NiPbH$_{6}$ in R$\bar{3}$m, No. 166 by RPA@r²SCAN -> formation energy per atom 0.30 eV/atom
ZrNb$_{3}$Ru in R3m, No. 160 by r²SCAN -> formation energy per atom -0.15 eV/atom